Computed values

C13H13NO5 [Pc] was studied in r²SCAN+rVV10 shifted to the HSE06 gap, where its refractive index at 589 nm (at 3° from c) equals 1.58, its refractive index at 589 nm (along b) equals 1.90 and its refractive index at 589 nm (nearly perpendicular to the bc plane) equals 1.98.

Within r²SCAN+U+rVV10 shifted to the HSE06 gap, Br8MnSr3 [C222] is found to have a refractive index at 589 nm (along a) of 1.74, a refractive index at 589 nm (along b) of 1.75 and a refractive index at 589 nm (along c) of 1.76.

Within r²SCAN shifted to the HSE06 gap with spin–orbit coupling, C2LuO6Tl [C2/c] is found to have a refractive index at 589 nm (at 28° from c) of 1.73, a refractive index at 589 nm (along b) of 1.86 and a refractive index at 589 nm (at 46° from a) of 1.88.

Within r²SCAN+rVV10 shifted to the HSE06 gap, BaBrTeTl [R-3m] is found to have a refractive index at 589 nm (across c) of 2.72 and a refractive index at 589 nm (along c) of 2.69.

Li2Na2O6Os [P-31m] was studied in r²SCAN shifted to the HSE06 gap, where its refractive index at 589 nm (across c) equals 2.87 and its refractive index at 589 nm (along c) equals 2.61.

BaCl8IrLi2 [P-1] was studied in r²SCAN+rVV10 shifted to the HSE06 gap, where its refractive index at 589 nm (along a) equals 0.91, its refractive index at 589 nm (at 27° from b) equals 1.82 and its refractive index at 589 nm (at 45° from c) equals 1.97.

Within r²SCAN shifted to the HSE06 gap, IrK2O4Ra [I-4m2] is found to have a refractive index at 589 nm (across c) of 2.23 and a refractive index at 589 nm (along c) of 1.89.

Within r²SCAN+rVV10 shifted to the HSE06 gap, C16H19NO2 [P2_1] is found to have a refractive index at 589 nm (nearly perpendicular to the ab plane) of 1.63, a refractive index at 589 nm (along b) of 1.72 and a refractive index at 589 nm (at 6° from a) of 1.79.

Within r²SCAN shifted to the HSE06 gap, Ba3CaCu6La2O13 [Cm] is found to have a refractive index at 589 nm (along c) of 2.26, a refractive index at 589 nm (along a) of 2.68 and a refractive index at 589 nm (along b) of 3.02.

Within r²SCAN shifted to the HSE06 gap, AgCu2PSe4 [I-42m] is found to have a refractive index at 589 nm (across c) of 4.08 and a refractive index at 589 nm (along c) of 4.20.

Within r²SCAN shifted to the HSE06 gap, As2CoGd2O2Zn [P-4m2] is found to have a refractive index at 589 nm (across c) of 4.02 and a refractive index at 589 nm (along c) of 3.07.

Rb2AsCl5 [I4mm] was studied in r²SCAN+rVV10 shifted to the HSE06 gap, where its refractive index at 589 nm (across c) equals 1.95 and its refractive index at 589 nm (along c) equals 1.74.